Simulation summary

r²SCAN predicts that Y2GaTe (001) (space group Cmcm, orthorhombic) (8.2 Å film) has a density of electronic states g(E) within roughly 0.2 eV on either side of the Fermi level of 0.770 states/eV per atom.